formula, symmetry, case, functional, remark, result
atomic Br adsorbed on Si-terminated hexagonal MoSi2(10-11), -, -, detailed balance with unit sticking on optB88-vdW//rev-vdW-DF2, the same calculation in rev-vdW-DF2 missed its lab check on binding energies; the surface itself rearranges, log10 of the desorption rate constant in s⁻¹ at 200 °C -18.5; log10 of the desorption rate constant in s⁻¹ at 300 °C -12.7; log10 of the desorption rate constant in s⁻¹ at 400 °C -8.7
F on O's site in amorphous In-Ga-Zn oxide (In:Ga:Zn = 2:2:1), -, "at an O site originally bonded to Ga at 1.93 Å, In at 2.09 Å, Zn at 2.15 Å, In at 2.15 Å, Fermi level at the conduction band minimum, against ½F2 and ½O2", DD-PBE0, a learned potential made the glass; not checked against measurements; one site in one model; includes a lasting rearrangement of the glass, formation energy at charge -1 -0.07 eV
wurtzite GaN co-doped with Mg (16.7% of cation sites) and Zr (16.7% of cation sites), -, "(0001) film at -2% biaxial strain, one quasi-random Ga32Mg8Zr8N48 cell", r2SCAN+rVV10, -, "cell volume normalised by the number of cation sites 23.81 Å3; c/a lattice parameter ratio 1.646; ⟨u⟩ 0.3763; σin-plane, mean (+ tensile, − compressive) -6.7 GPa"
TiHNF* → TiHF* + N* on TiN(100) (N/Ti-terminated), -, -, harmonic transition-state theory on r2SCAN+rVV10//rev-vdW-DF2, the same calculation in rev-vdW-DF2 missed its lab check on barriers, "lg(k_fwd/s⁻¹) at 200 °C -19.6; lg(k_fwd/s⁻¹) at 300 °C -13.9; lg(k_fwd/s⁻¹) at 400 °C -9.9; log10(k_rev/s⁻¹) at 300 °C, per site at unit coverages 11.8"
W, No. 229, "substrate-free layer, 0.45 nm thick, parallel to the (110) plane, 2 atomic layers", DFT-r2SCAN, -, DOS at EF 0.879 states/(eV atom)
reaction NHNH* → 2 NH* on N-terminated ε-TaN(10-11), -, -, r2SCAN+rVV10//rev-vdW-DF2, not checked against measurements, energy of reaction with all species adsorbed separately -2.06 eV
CH2 adsorbed on Si-terminated NbSi2(10-12), -, -, r2SCAN+rVV10//rev-vdW-DF2, the same calculation in rev-vdW-DF2 missed its lab check, formation energy ΔEf with respect to gaseous CH4 and H2 0.43 eV
"Mo (110), bare", -, "reaction [S]* + Mo(CO)6 → [S]Mo(CO)5* + CO at a full inhibitor layer of benzenethiol (bound by PhSH → C6H5* + S* + ½ H2; 2.0 per nm²), 1.54 nm² cell", r2SCAN+rVV10, not checked against measurements; an unconfirmed saddle, transition-state energy relative to the separated reactants -0.05 eV; reaction barrier from the adsorbed state 0.46 eV